DFT results

compound & space group & case & theory & maximum distance from Sc to its first-shell neighbors [Å] & lattice strain perpendicular to the (001) planes [%] \\
\hline
ordered Sc₀.₆In₀.₂Ga₀.₂N & Cm & biaxial ε∥ = -2.4%, (001) plane & PBEsol & 2.321 & 2.339 \\